An ultrathin sheet of BiSbTe2Se was studied in GGA-PBE, where its electron affinity (EA) equals 4.63 eV. Within r2SCAN meta-GGA, an ultrathin sheet of ordered W0.5Mo0.5Te2 (Cm, No. 8) (layer count 2) (remark: doubtful) is found to have an electron affinity (EA) of 3.84 eV. Within PBE+D3, an ultrathin sheet of Bi2Te2S (R3m, No. 160) (1 layer thick) (remark: doubtful) is found to have an electron affinity (EA) of 4.07 eV. Within GGA-PBEsol, a (001)-oriented germanium-III surface (9.0 Å thick hydrogen-passivated film) is found to have an electron affinity (EA) of 3.82 eV.